Relaxed structures from a DFT study of B on Be's site in BeO (P63mc)

They can include metastable forms and reference structures, such as a clean host or a free molecule. Learned potentials proposed many of the starting structures, and made any amorphous part.

A periodic cell (1 B, 111 Be and 112 O atoms, charge -4, net moment 1 μB), relaxed in HSE06:
224
Lattice="-1.3454 -11.6513 4.3706 -9.4176 -6.9908 -4.3706 9.4176 2.3303 -8.7411" pbc="T T T"
O -1.355 -5.434 -11.469
O 1.346 -5.434 -11.463
O 2.699 -3.117 -11.463
O -0.001 -7.76 -11.449
Be -0.005 -6.212 -10.935
Be 1.348 -3.88 -10.941
O -1.356 -13.21 -9.253
O 0 -10.871 -9.276
O -1.349 -8.54 -9.278
O 1.35 -8.537 -9.28
O -2.71 -6.214 -9.315
O -0.002 -6.208 -9.301
O 2.706 -6.211 -9.316
O 1.348 -3.874 -9.305
O 4.04 -3.888 -9.281
O 5.394 -1.584 -9.271
Be 0.001 -12.428 -8.76
Be -1.342 -10.111 -8.75
Be 1.339 -10.107 -8.752
Be -1.375 -5.426 -8.799
Be 1.371 -5.428 -8.797
Be 4.048 -5.443 -8.757
Be -1.339 -14.753 -8.743
Be -2.698 -7.766 -8.74
Be -0.001 -7.774 -8.737
Be 2.698 -7.761 -8.744
Be -0.003 -3.119 -8.747
Be 2.695 -3.116 -8.744
Be 5.395 -3.122 -8.735
Be 4.052 -0.807 -8.746
Be 6.731 -0.78 -8.735
O -1.403 -5.407 -7.209
O 1.401 -5.407 -7.209
O -1.347 -14.765 -7.094
O -2.698 -12.451 -7.093
O 0 -12.452 -7.094
O 2.693 -12.446 -7.089
O -4.031 -10.119 -7.103
O -1.345 -10.143 -7.135
O 1.34 -10.14 -7.135
O 4.023 -10.102 -7.105
O -5.388 -7.752 -7.105
O -2.711 -7.756 -7.128
O -0.001 -7.757 -7.116
O 2.709 -7.752 -7.131
O 5.397 -7.753 -7.114
O -4.05 -5.426 -7.106
O 4.051 -5.431 -7.108
O 6.719 -5.432 -7.064
O 0 -3.115 -7.097
O 2.698 -3.103 -7.097
O 5.376 -3.109 -7.084
O 4.039 -0.792 -7.09
O 6.715 -0.774 -7.086
O 8.048 -3.09 -7.047
Be -0.001 -6.148 -6.748
Be -2.711 -15.526 -6.578
Be -4.055 -13.213 -6.566
Be -1.349 -13.211 -6.562
Be 1.348 -13.213 -6.562
Be -5.382 -10.878 -6.55
Be -2.691 -10.886 -6.551
Be -0.002 -10.883 -6.563
Be 2.685 -10.879 -6.551
Be -2.69 -6.219 -6.571
Be 2.689 -6.218 -6.571
Be 5.38 -6.216 -6.552
Be 2.693 -1.557 -6.552
Be 5.379 -1.561 -6.551
Be 6.7 0.786 -6.579
Be -4.033 -8.552 -6.507
Be -1.369 -8.575 -6.542
Be 1.366 -8.572 -6.542
Be 4.032 -8.541 -6.512
Be -5.372 -6.217 -6.549
Be -1.354 -3.889 -6.538
Be 1.351 -3.89 -6.536
Be 4.034 -3.891 -6.549
Be 6.726 -3.885 -6.544
Be 8.065 -1.554 -6.545
O 0 -5.668 -5.298
O -1.58 -8.779 -5.045
O 1.58 -8.777 -5.046
O -4.214 -8.641 -4.964
O 4.211 -8.632 -4.968
O -2.671 -6.154 -4.955
O 2.672 -6.152 -4.955
O -5.379 -15.535 -4.922
O -2.695 -15.525 -4.938
O -6.733 -13.213 -4.87
O -4.053 -13.231 -4.908
O -1.349 -13.229 -4.907
O 1.349 -13.229 -4.908
O -2.731 -10.968 -4.911
O 2.727 -10.965 -4.913
O -5.411 -10.915 -4.903
O -0.001 -10.929 -4.915
O 5.399 -10.904 -4.9
O -6.77 -8.53 -4.899
O 6.769 -8.541 -4.9
O -5.371 -6.214 -4.906
O 5.375 -6.215 -4.909
O 4.04 -3.878 -4.904
O 6.72 -3.893 -4.903
O -1.381 -3.763 -4.896
O 1.381 -3.763 -4.896
O 5.381 -1.562 -4.911
O 2.705 -1.524 -4.905
Be -5.389 -17.08 -4.386
Be -4.05 -14.77 -4.383
Be -2.711 -12.461 -4.375
Be -5.397 -12.439 -4.368
Be -0.001 -12.442 -4.377
Be -6.725 -10.091 -4.375
Be -4.04 -10.082 -4.406
Be -1.377 -10.129 -4.397
Be 1.372 -10.126 -4.398
Be 4.029 -10.07 -4.408
Be 6.715 -10.091 -4.381
Be -8.08 -7.761 -4.371
Be -5.362 -7.791 -4.396
Be 5.362 -7.79 -4.397
B 0.001 -6.865 -4.369
Be -3.997 -5.467 -4.377
Be -1.319 -5.453 -4.361
Be 1.32 -5.453 -4.359
Be 4.001 -5.468 -4.376
Be -6.704 -5.44 -4.373
Be 6.714 -5.45 -4.37
Be 0 -3.077 -4.368
Be 2.701 -3.079 -4.355
Be 5.382 -3.118 -4.362
Be 4.047 -0.771 -4.365
Be -6.718 -14.763 -4.338
Be -1.84 -7.502 -4.248
Be 1.843 -7.501 -4.248
O -8.07 -17.104 -2.689
O -6.714 -14.751 -2.69
O -4.045 -14.753 -2.727
O -8.047 -12.408 -2.678
O -5.373 -12.423 -2.714
O -2.694 -12.448 -2.717
O 0 -12.443 -2.718
O -6.714 -10.088 -2.722
O -4.02 -10.095 -2.728
O -1.348 -10.125 -2.711
O 1.346 -10.124 -2.712
O 4.015 -10.091 -2.735
O -5.363 -7.761 -2.731
O 5.364 -7.767 -2.732
O -2.601 -7.738 -2.696
O 2.602 -7.738 -2.696
Be 0.002 -6.314 -2.658
O -4.029 -5.444 -2.716
O 4.031 -5.445 -2.718
O -2.709 -3.075 -2.702
O -0.001 -3.064 -2.701
O 2.711 -3.069 -2.702
O 1.343 -0.766 -2.715
O -1.396 -5.323 -2.647
O 1.397 -5.32 -2.646
Be -3.976 -8.517 -2.255
Be 3.976 -8.516 -2.255
Be -8.094 -15.522 -2.185
Be -5.382 -15.536 -2.173
Be -9.416 -13.235 -2.218
Be -6.723 -13.199 -2.174
Be -4.041 -13.208 -2.18
Be -1.346 -13.212 -2.181
Be -8.063 -10.871 -2.178
Be -5.365 -10.862 -2.195
Be -2.688 -10.881 -2.193
Be 0 -10.873 -2.188
Be 2.685 -10.879 -2.196
Be -6.701 -8.54 -2.207
Be -5.362 -6.22 -2.197
Be -2.647 -6.196 -2.159
Be 2.65 -6.193 -2.158
Be -4.027 -3.893 -2.186
Be -0.005 -1.535 -2.179
Be 2.703 -1.536 -2.173
Be -1.366 -8.589 -2.099
Be 1.367 -8.588 -2.099
O 0.001 -7.837 -2.127
Be -1.345 -3.846 -2.147
Be 1.347 -3.843 -2.147
O -4.038 -8.537 -0.556
O -9.406 -17.858 -0.522
O -8.057 -15.544 -0.51
O -5.382 -15.53 -0.525
O -6.722 -13.207 -0.532
O -4.054 -13.178 -0.533
O -1.346 -13.166 -0.532
O -5.38 -10.867 -0.549
O -2.699 -10.885 -0.534
O 0.003 -10.868 -0.521
O 2.7 -10.887 -0.538
Be 0.001 -7.731 -0.473
O -2.689 -6.219 -0.5
O -1.343 -3.858 -0.495
O 1.342 -3.849 -0.497
O -0.006 -1.538 -0.526
O -1.429 -8.605 -0.442
O 1.431 -8.606 -0.441
O 0 -6.161 -0.345
Be -6.721 -14.766 0.005
Be -4.045 -14.732 0.016
Be -5.391 -12.415 0.005
Be -2.703 -12.419 0.003
Be 0.004 -12.414 0.003
Be -4.034 -10.085 -0.01
Be -1.355 -10.11 0.04
Be 1.358 -10.11 0.041
Be -2.699 -7.773 0.031
Be -1.319 -5.44 0.027
Be 1.321 -5.437 0.024
Be -0.001 -3.098 0.015
O -2.701 -12.417 1.657
O -1.342 -10.114 1.679
O 0.003 -7.784 1.774
Be -4.055 -13.19 2.198
Be -2.698 -10.864 2.197
Be 0.004 -10.871 2.201
Be -1.319 -8.531 2.184

The perfect supercell (112 Be and 112 O atoms), relaxed in HSE06:
224
Lattice="-1.3454 -11.6513 4.3706 -9.4176 -6.9908 -4.3706 9.4176 2.3303 -8.7411" pbc="T T T"
O 0 -7.768 -11.46
O -1.345 -5.437 -11.46
O 1.345 -5.437 -11.46
O 2.691 -3.107 -11.46
Be 0 -6.214 -10.926
Be 1.345 -3.884 -10.926
O -1.345 -13.205 -9.275
O 0 -10.874 -9.275
O -1.345 -8.544 -9.275
O 1.345 -8.544 -9.275
O -2.691 -6.214 -9.275
O 0 -6.214 -9.275
O 2.691 -6.214 -9.275
O 1.345 -3.884 -9.275
O 4.036 -3.884 -9.275
O 5.381 -1.553 -9.275
Be -1.345 -14.758 -8.74
Be 0 -12.428 -8.74
Be -1.345 -10.098 -8.74
Be 1.345 -10.098 -8.74
Be -2.691 -7.767 -8.74
Be 0 -7.767 -8.74
Be 2.691 -7.767 -8.74
Be -4.036 -5.437 -8.74
Be -1.345 -5.437 -8.74
Be 1.345 -5.437 -8.74
Be 4.036 -5.437 -8.74
Be 0 -3.107 -8.74
Be 2.691 -3.107 -8.74
Be 5.381 -3.107 -8.74
Be 4.036 -0.777 -8.74
Be 6.727 -0.777 -8.74
Be 8.072 1.554 -8.74
O -1.345 -14.758 -7.09
O -2.691 -12.428 -7.09
O 0 -12.428 -7.09
O 2.691 -12.428 -7.09
O -4.036 -10.098 -7.09
O -1.345 -10.098 -7.09
O 1.345 -10.098 -7.09
O 4.036 -10.098 -7.09
O -5.381 -7.768 -7.09
O -2.691 -7.768 -7.09
O 0 -7.768 -7.09
O 2.691 -7.768 -7.09
O 5.381 -7.768 -7.09
O -4.036 -5.437 -7.09
O -1.345 -5.437 -7.09
O 1.345 -5.437 -7.09
O 4.036 -5.437 -7.09
O 6.727 -5.437 -7.09
O 0 -3.107 -7.09
O 2.691 -3.107 -7.09
O 5.381 -3.107 -7.09
O 8.072 -3.107 -7.09
O 4.036 -0.777 -7.09
O 6.727 -0.777 -7.09
Be -2.691 -15.535 -6.555
Be -4.036 -13.205 -6.555
Be -1.345 -13.205 -6.555
Be 1.345 -13.205 -6.555
Be -5.381 -10.875 -6.555
Be -2.691 -10.875 -6.555
Be 0 -10.875 -6.555
Be 2.691 -10.875 -6.555
Be -4.036 -8.544 -6.555
Be -1.345 -8.544 -6.555
Be 1.345 -8.544 -6.555
Be 4.036 -8.544 -6.555
Be -5.381 -6.214 -6.555
Be -2.691 -6.214 -6.555
Be 0 -6.214 -6.555
Be 2.691 -6.214 -6.555
Be 5.381 -6.214 -6.555
Be -1.345 -3.884 -6.555
Be 1.345 -3.884 -6.555
Be 4.036 -3.884 -6.555
Be 6.727 -3.884 -6.555
Be 2.691 -1.554 -6.555
Be 5.381 -1.554 -6.555
Be 8.072 -1.554 -6.555
Be 6.727 0.777 -6.555
O -5.381 -15.535 -4.904
O -2.691 -15.535 -4.904
O -6.727 -13.205 -4.904
O -4.036 -13.205 -4.904
O -1.345 -13.205 -4.904
O 1.345 -13.205 -4.904
O -5.381 -10.874 -4.904
O -2.691 -10.874 -4.904
O 0 -10.874 -4.904
O 2.691 -10.874 -4.904
O 5.381 -10.874 -4.904
O -6.727 -8.544 -4.904
O -4.036 -8.544 -4.904
O -1.345 -8.544 -4.904
O 1.345 -8.544 -4.904
O 4.036 -8.544 -4.904
O 6.727 -8.544 -4.904
O -5.381 -6.214 -4.904
O -2.691 -6.214 -4.904
O 0 -6.214 -4.904
O 2.691 -6.214 -4.904
O 5.381 -6.214 -4.904
O -1.345 -3.884 -4.904
O 1.345 -3.884 -4.904
O 4.036 -3.884 -4.904
O 6.727 -3.884 -4.904
O 2.691 -1.553 -4.904
O 5.381 -1.553 -4.904
Be -6.727 -14.758 -4.37
Be -4.036 -14.758 -4.37
Be -5.381 -12.428 -4.37
Be -2.691 -12.428 -4.37
Be 0 -12.428 -4.37
Be -6.727 -10.098 -4.37
Be -4.036 -10.098 -4.37
Be -1.345 -10.098 -4.37
Be 1.345 -10.098 -4.37
Be 4.036 -10.098 -4.37
Be -8.072 -7.767 -4.37
Be -5.381 -7.767 -4.37
Be -2.691 -7.767 -4.37
Be 0 -7.767 -4.37
Be 2.691 -7.767 -4.37
Be 5.381 -7.767 -4.37
Be -6.727 -5.437 -4.37
Be -4.036 -5.437 -4.37
Be -1.345 -5.437 -4.37
Be 1.345 -5.437 -4.37
Be 4.036 -5.437 -4.37
Be 6.727 -5.437 -4.37
Be -2.691 -3.107 -4.37
Be 0 -3.107 -4.37
Be 2.691 -3.107 -4.37
Be 5.381 -3.107 -4.37
Be 1.345 -0.777 -4.37
Be 4.036 -0.777 -4.37
O -8.072 -17.089 -2.719
O -6.727 -14.758 -2.719
O -4.036 -14.758 -2.719
O -8.072 -12.428 -2.719
O -5.381 -12.428 -2.719
O -2.691 -12.428 -2.719
O 0 -12.428 -2.719
O -6.727 -10.098 -2.719
O -4.036 -10.098 -2.719
O -1.345 -10.098 -2.719
O 1.345 -10.098 -2.719
O 4.036 -10.098 -2.719
O -5.381 -7.768 -2.719
O -2.691 -7.768 -2.719
O 0 -7.768 -2.719
O 2.691 -7.768 -2.719
O 5.381 -7.768 -2.719
O -4.036 -5.437 -2.719
O -1.345 -5.437 -2.719
O 1.345 -5.437 -2.719
O 4.036 -5.437 -2.719
O -2.691 -3.107 -2.719
O 0 -3.107 -2.719
O 2.691 -3.107 -2.719
O 1.345 -0.777 -2.719
Be -8.072 -15.535 -2.185
Be -5.381 -15.535 -2.185
Be -9.418 -13.205 -2.185
Be -6.727 -13.205 -2.185
Be -4.036 -13.205 -2.185
Be -1.345 -13.205 -2.185
Be -8.072 -10.875 -2.185
Be -5.381 -10.875 -2.185
Be -2.691 -10.875 -2.185
Be 0 -10.875 -2.185
Be 2.691 -10.875 -2.185
Be -6.727 -8.544 -2.185
Be -4.036 -8.544 -2.185
Be -1.345 -8.544 -2.185
Be 1.345 -8.544 -2.185
Be 4.036 -8.544 -2.185
Be -5.381 -6.214 -2.185
Be -2.691 -6.214 -2.185
Be 0 -6.214 -2.185
Be 2.691 -6.214 -2.185
Be -4.036 -3.884 -2.185
Be -1.345 -3.884 -2.185
Be 1.345 -3.884 -2.185
Be 0 -1.554 -2.185
Be 2.691 -1.554 -2.185
O -9.418 -17.865 -0.534
O -8.072 -15.535 -0.534
O -5.381 -15.535 -0.534
O -6.727 -13.205 -0.534
O -4.036 -13.205 -0.534
O -1.345 -13.205 -0.534
O -5.381 -10.874 -0.534
O -2.691 -10.874 -0.534
O 0 -10.874 -0.534
O 2.691 -10.874 -0.534
O -4.036 -8.544 -0.534
O -1.345 -8.544 -0.534
O 1.345 -8.544 -0.534
O -2.691 -6.214 -0.534
O 0 -6.214 -0.534
O -1.345 -3.884 -0.534
O 1.345 -3.884 -0.534
O 0 -1.553 -0.534
Be -6.727 -14.758 0.001
Be -5.381 -12.428 0.001
Be -2.691 -12.428 0.001
Be -4.036 -10.098 0.001
Be -1.345 -10.098 0.001
Be 1.345 -10.098 0.001
Be -2.691 -7.767 0.001
Be 0 -7.767 0.001
Be -1.345 -5.437 0.001
Be 1.345 -5.437 0.001
Be 0 -3.107 0.001
O -2.691 -12.428 1.651
O -1.345 -10.098 1.651
O 0 -7.768 1.651
Be -4.036 -13.205 2.186
Be -2.691 -10.875 2.186
Be 0 -10.875 2.186
Be -1.345 -8.544 2.186

A periodic cell (1 B, 111 Be and 112 O atoms, charge -3), relaxed in HSE06:
224
Lattice="-1.3454 -11.6513 4.3706 -9.4176 -6.9908 -4.3706 9.4176 2.3303 -8.7411" pbc="T T T"
O 0.005 -7.768 -11.47
O -1.346 -5.433 -11.47
O 1.341 -5.435 -11.477
O 2.663 -3.103 -11.46
Be -0.001 -6.217 -10.937
Be 1.331 -3.877 -10.936
O -1.329 -13.203 -9.266
O 0.004 -10.867 -9.28
O 1.376 -8.551 -9.315
O -1.344 -8.534 -9.288
O -2.694 -6.199 -9.284
O 0.01 -6.214 -9.312
O 2.706 -6.219 -9.312
O 1.34 -3.867 -9.303
O 4.021 -3.888 -9.266
O 5.388 -1.572 -9.258
Be 0.026 -7.791 -8.782
Be 2.702 -7.768 -8.754
Be -1.351 -5.418 -8.767
Be 1.362 -5.43 -8.777
Be -1.347 -14.755 -8.744
Be 0.006 -12.413 -8.743
Be -1.329 -10.077 -8.722
Be 1.352 -10.098 -8.748
Be -2.669 -7.729 -8.698
Be 4.039 -5.442 -8.742
Be 2.684 -3.106 -8.739
Be 5.377 -3.115 -8.717
Be 4.049 -0.796 -8.728
Be 6.726 -0.778 -8.724
Be 8.074 1.547 -8.745
O 0.081 -7.868 -7.208
O -1.299 -5.355 -7.196
O 1.434 -5.393 -7.197
O -1.352 -14.75 -7.099
O -2.682 -12.419 -7.079
O -0.001 -12.43 -7.087
O 2.681 -12.433 -7.086
O -4.025 -10.082 -7.077
O -1.328 -10.104 -7.082
O 1.367 -10.14 -7.121
O 4.041 -10.096 -7.092
O -5.381 -7.767 -7.086
O -2.646 -7.762 -7.074
O 2.742 -7.757 -7.129
O 5.402 -7.768 -7.093
O -4.168 -5.36 -7.132
O 4.082 -5.424 -7.106
O 6.738 -5.433 -7.07
O 0.006 -3.095 -7.097
O 2.707 -3.094 -7.094
O 5.385 -3.096 -7.069
O 8.051 -3.091 -7.054
O 4.042 -0.784 -7.077
O 6.721 -0.765 -7.081
Be -2.697 -15.524 -6.566
Be -4.035 -13.197 -6.55
Be -1.343 -13.194 -6.552
Be 1.338 -13.2 -6.553
Be -5.375 -10.871 -6.559
Be 0.012 -10.86 -6.55
Be 0.036 -6.34 -6.622
Be -5.375 -6.185 -6.571
Be 2.725 -6.212 -6.576
Be 5.406 -6.21 -6.551
Be -1.352 -3.902 -6.569
Be 1.356 -3.903 -6.592
Be 4.049 -3.88 -6.552
Be 2.696 -1.551 -6.552
Be 2.691 -10.881 -6.542
Be -2.668 -10.849 -6.538
Be 1.403 -8.568 -6.525
Be -4 -8.501 -6.538
Be -1.282 -8.485 -6.483
Be 4.05 -8.54 -6.55
Be 6.735 -3.874 -6.536
Be 8.066 -1.551 -6.549
Be 5.388 -1.543 -6.533
Be 6.716 0.787 -6.545
Be -2.087 -6.41 -6.227
O 0.7 -6.501 -5.208
O 1.601 -8.721 -4.991
O -5.379 -15.516 -4.922
O -2.69 -15.509 -4.937
O -6.74 -13.201 -4.928
O -4.037 -13.199 -4.904
O -1.343 -13.198 -4.903
O 1.346 -13.21 -4.901
O -5.386 -10.877 -4.911
O -2.692 -10.88 -4.892
O 0.011 -10.88 -4.901
O 2.739 -10.947 -4.9
O 5.394 -10.883 -4.904
O -6.745 -8.554 -4.915
O -4.076 -8.551 -4.889
O -1.433 -8.571 -4.88
O 4.123 -8.56 -4.912
O 6.747 -8.552 -4.906
B -0.622 -6.729 -4.915
O -5.472 -6.213 -4.901
O 2.919 -6.208 -4.934
O 5.46 -6.209 -4.901
O -1.384 -3.917 -4.896
O 1.372 -3.899 -4.941
O 4.07 -3.864 -4.9
O 6.74 -3.873 -4.886
O 2.695 -1.557 -4.901
O 5.397 -1.537 -4.886
O -2.94 -6.201 -4.822
Be -6.738 -14.758 -4.374
Be -4.044 -14.759 -4.373
Be -1.351 -14.754 -4.375
Be -5.399 -12.434 -4.388
Be -2.691 -12.418 -4.369
Be 0.004 -12.413 -4.368
Be -6.738 -10.113 -4.395
Be -4.034 -10.094 -4.375
Be 1.383 -10.094 -4.376
Be 4.042 -10.103 -4.376
Be -8.08 -7.774 -4.383
Be -5.401 -7.764 -4.379
Be 2.709 -7.805 -4.41
Be 5.409 -7.766 -4.372
Be 1.555 -5.478 -4.448
Be -4.172 -5.416 -4.36
Be 4.136 -5.427 -4.362
Be 6.763 -5.424 -4.358
Be -0.012 -3.171 -4.382
Be 2.699 -3.113 -4.379
Be 5.403 -3.083 -4.351
Be 1.343 -0.788 -4.374
Be 4.046 -0.765 -4.359
Be -5.394 -17.073 -4.324
Be -1.315 -10.05 -4.346
Be -2.714 -7.763 -4.318
Be -1.637 -5.454 -4.208
Be -0.188 -6.339 -2.937
O 1.322 -5.464 -2.836
O -6.747 -14.724 -2.719
O -4.044 -14.749 -2.724
O -8.056 -12.414 -2.703
O -5.38 -12.426 -2.73
O -2.692 -12.434 -2.716
O 0.003 -12.432 -2.714
O -6.722 -10.097 -2.744
O -4.038 -10.102 -2.717
O -1.351 -10.117 -2.695
O 1.351 -10.115 -2.711
O 4.036 -10.093 -2.723
O -5.395 -7.765 -2.721
O -2.721 -7.768 -2.669
O 2.694 -7.769 -2.737
O 5.387 -7.757 -2.726
O -4.111 -5.426 -2.682
O 4.051 -5.428 -2.714
O -2.718 -3.09 -2.71
O -0.018 -3.129 -2.727
O 2.683 -3.122 -2.729
O 1.339 -0.792 -2.723
O -1.503 -5.366 -2.603
O -0.018 -7.81 -2.524
Be -5.406 -15.559 -2.201
Be -8.082 -15.532 -2.198
Be -9.419 -13.205 -2.217
Be -6.732 -13.198 -2.188
Be -4.041 -13.214 -2.193
Be -1.342 -13.212 -2.186
Be -8.06 -10.881 -2.2
Be -5.378 -10.879 -2.199
Be -2.684 -10.878 -2.185
Be 0.006 -10.865 -2.184
Be 2.684 -10.867 -2.18
Be -6.726 -8.549 -2.204
Be -4.042 -8.548 -2.176
Be -1.327 -8.534 -2.165
Be 1.308 -8.522 -2.2
Be 4.022 -8.533 -2.193
Be -5.415 -6.213 -2.174
Be 2.643 -6.233 -2.218
Be -4.055 -3.886 -2.17
Be 1.314 -3.946 -2.221
Be 0 -1.576 -2.195
Be 2.695 -1.564 -2.195
Be -2.755 -6.218 -2.121
Be -1.377 -3.873 -2.137
O 1.338 -3.897 -0.559
O -9.442 -17.871 -0.535
O -8.081 -15.53 -0.529
O -5.419 -15.516 -0.524
O -6.72 -13.201 -0.537
O -4.04 -13.21 -0.537
O -1.348 -13.233 -0.533
O -5.37 -10.882 -0.549
O -2.693 -10.894 -0.529
O -0.006 -10.888 -0.527
O 2.684 -10.884 -0.541
O -4.044 -8.557 -0.526
O -1.376 -8.57 -0.486
O 1.365 -8.562 -0.504
O -2.723 -6.229 -0.485
O -1.354 -3.866 -0.501
O -0.001 -1.563 -0.543
O -0.016 -6.202 -0.357
Be -8.113 -17.083 -0.004
Be -4.06 -14.765 0
Be -6.739 -14.746 0.001
Be -5.382 -12.43 0
Be -2.691 -12.446 -0.003
Be -4.032 -10.106 0
Be -1.348 -10.102 0.007
Be 1.347 -10.094 0.007
Be -2.689 -7.779 0.021
Be -0.002 -7.738 -0.048
Be -1.327 -5.456 0.009
Be 1.303 -5.464 -0.008
Be 0.001 -3.123 -0.005
O -2.69 -12.439 1.65
O -1.353 -10.111 1.662
O 1.304 -10.104 1.656
O -0.005 -7.782 1.679
Be -4.045 -13.205 2.189
Be -2.685 -10.882 2.186
Be -0.009 -10.881 2.181
Be -1.331 -8.544 2.186
